Simulation summary

PBEsol predicts that a Sb substitutional on Se (SbSe) in 2H-WSSe (1 out of 8) (remark: doubtful) has a total magnetic moment per cell of 0.000 μ_B and a maximum site-projected spin moment of 0.000 μ_B.
PBEsol gives a neutral Sc monovacancy (VSc) (site 1 of 2) in ordered ScIn0.5Ga0.5O3 (R3) (40-site supercell) a total magnetic moment per cell of 3 μ_B and a maximum site-projected spin moment of 0.402 μ_B.
PBEsol gives a neutral Mg monovacancy (VMg) in ordered Mg0.75Zn0.25O (Pm-3m) (32-site supercell) (remark: doubtful: the moment doesn't fit the electron count, so bands are partly filled on this k-mesh) a total magnetic moment per cell of 0.745 μ_B and a maximum site-projected spin moment of 0.052 μ_B.
PBEsol gives C substituting for N in γ-Si3N4 (Fd-3m) (3.12% C) a total magnetic moment per cell of 1 μ_B and a maximum site-projected spin moment of 0.261 μ_B.
PBEsol predicts that an O substitutional on Cl (OCl) in Mg2PCl (P-6m2) (1 out of 8) (remark: doubtful) has a total magnetic moment per cell of 0.480 μ_B and a maximum site-projected spin moment of 0.025 μ_B.
PBEsol predicts that a N substitutional on O (NO) (site 3 of 8) in Ta2ScLaO8 (P1) (1 out of 16) has a total magnetic moment per cell of 1 μ_B and a maximum site-projected spin moment of 0.463 μ_B.
LDA predicts that a neutral native Li interstitial (Li(i)) in hexagonal lithium peroxide (32-site supercell) has a total magnetic moment per cell of 1 μ_B and a maximum site-projected spin moment of 0.384 μ_B.
PBEsol gives a neutral Al-on-Co antisite in Rh2CoNiAl4 (P4/mmm) (32-atom cell) (remark: doubtful) a total magnetic moment per cell of 0.892 μ_B.
optB86b-vdW gives a Pt substitutional on Na (PtNa) in sodium bifluoride (NaHF2) (R-3m) (1 out of 8) a total magnetic moment per cell of 1 μ_B and a maximum site-projected spin moment of 0.830 μ_B.
PBE gives a neutral Co monovacancy (VCo) in B2 CoBe (32-site supercell) a total magnetic moment per cell of 6.689 μ_B and a maximum site-projected spin moment of 1.130 μ_B.
r2SCAN gives a Pb substitutional on In (PbIn) (4-fold site) in GaInS3 (P1) (1 out of 6) (remark: doubtful) a total magnetic moment per cell of 0.990 μ_B.
PBEsol predicts that V substituting for Sn in cubic BaSnO3 (Pm-3m) (14.3% V) has a total magnetic moment per cell of 0.926 μ_B and a maximum site-projected spin moment of 0.878 μ_B.
revPBE+D3(BJ) predicts that a Cu substitutional on Zn (CuZn) (site 1 of 2) in ordered Mg0.25Cd0.25Zn0.5O (Pm) (25% Cu substitution) has a total magnetic moment per cell of 1 μ_B and a maximum site-projected spin moment of 0.801 μ_B.
r2SCAN+rVV10 predicts that a C substitutional on N (CN) (site 1 of 2) in boron nitride (BN) (P-6m2) (5.56% C substitution) has a total magnetic moment per cell of 1 μ_B and a maximum site-projected spin moment of 0.228 μ_B.
PBEsol predicts that P substituting for Se (site 2 of 2) in HfSSe (R3m) (1 in 8) (remark: doubtful) has a total magnetic moment per cell of 0.475 μ_B and a maximum site-projected spin moment of 0.142 μ_B.
PW91 gives Hg substituting for Al in GaAlSb2 (Cm) (under -1.5% of biaxial strain in the (11-20) plane, 1 in 8) (remark: doubtful) a total magnetic moment per cell of 0.000 μ_B and a maximum site-projected spin moment of 0.000 μ_B.
vdW-DF-C09 predicts that a neutral In-on-Se antisite (InSe) in ordered InTe0.25Se0.25S0.5 (P3m1) (32-site supercell) (remark: doubtful) has a total magnetic moment per cell of 0.333 μ_B and a maximum site-projected spin moment of 0.071 μ_B.
PBE gives a neutral Ga-on-P antisite (GaP) in ordered Al0.5Ga0.5P (P-4m2) (32-site supercell) (remark: doubtful) a total magnetic moment per cell of 1.921 μ_B.
vdW-DF2 gives a Sn substitutional on P (SnP) in antimony phosphate (SbPO4) (P21/m) (1 out of 4) (remark: doubtful) a total magnetic moment per cell of 0.111 μ_B and a maximum site-projected spin moment of 0.031 μ_B.
PBEsol+D3(BJ) gives a neutral Ga vacancy in InGaAl2O6 (R3) (40-atom cell) a total magnetic moment per cell of 3 μ_B and a maximum site-projected spin moment of 0.446 μ_B.
PBE+D3(BJ) predicts that a neutral Mo vacancy in W3MoS8 (P-6m2) (48-atom cell) (remark: doubtful: the moment doesn't fit the electron count, so bands are partly filled on this k-mesh) has a total magnetic moment per cell of 1.772 μ_B and a maximum site-projected spin moment of 0.247 μ_B.
PBE gives a Ti substitutional on Al (TiAl) in AlScCl6 (R-3) (1 out of 4) a total magnetic moment per cell of 1 μ_B and a maximum site-projected spin moment of 0.759 μ_B.
SCAN gives a Br substitutional on S (BrS) in ordered BeSe0.75S0.25 (P-43m) (1 out of 4) (remark: doubtful) a total magnetic moment per cell of 0.103 μ_B and a maximum site-projected spin moment of 0.005 μ_B.
PBE+D3(BJ) gives a Sn substitutional on Ga (SnGa) in ordered In0.75Ga0.25Se0.75S0.25 (P3m1) (-1.6% biaxial strain in the (0001) plane (indexed on the ordered cell), 1 in 4) (remark: doubtful: the moment doesn't fit the electron count, so bands are partly filled on this k-mesh) a total magnetic moment per cell of 0.556 μ_B and a maximum site-projected spin moment of 0.091 μ_B.
PBE predicts that a P substitutional on O (PO) (site 1 of 2) in SnAl2PbO6 (R3) (8.33% P substitution) has a total magnetic moment per cell of 1 μ_B and a maximum site-projected spin moment of 0.287 μ_B.
r2SCAN gives a N substitutional on O (NO) (next to 1 Ti) in ordered PbZr0.5Ti0.5O3 (P4mm) (8.33% N substitution) a total magnetic moment per cell of 1 μ_B and a maximum site-projected spin moment of 0.517 μ_B.
SCAN gives a C substitutional on N (CN) (site 2 of 3) in Al7YN8 (Cmmm) (6.25% C substitution) (remark: doubtful) a total magnetic moment per cell of 1 μ_B.
TPSS gives a neutral Bi monovacancy (VBi) in sodium bismuthide (Na3Bi) (Fm-3m) (32-site supercell) a total magnetic moment per cell of 1 μ_B and a maximum site-projected spin moment of 0.009 μ_B.
r2SCAN+rVV10 predicts that a neutral Mo vacancy in WMoSe2Te2 (P-6m2) (under -0.75% of biaxial strain in the (0001) plane (on the ordered crystal's own axes), 24-atom cell) has a total magnetic moment per cell of 2.047 μ_B and a maximum site-projected spin moment of 0.359 μ_B.
SCAN predicts that Cu substituting for Co in CoCO3 (R-3c) (1 in 8) (remark: doubtful: the moment doesn't fit the electron count, so bands are partly filled on this k-mesh) has a total magnetic moment per cell of 3.006 μ_B and a maximum site-projected spin moment of 2.717 μ_B.
HSE06 predicts that Cl substituting for S (site 1 of 3) in Cd4ZnS3Se2 (Cm) (1 in 9) (remark: doubtful) has a total magnetic moment per cell of 0.000 μ_B and a maximum site-projected spin moment of 0.000 μ_B.
PBEsol gives a neutral Al monovacancy (VAl) in ordered Cd0.5Zn0.5Al2O4 (F-43m) (28-site supercell) a total magnetic moment per cell of 3 μ_B and a maximum site-projected spin moment of 0.418 μ_B.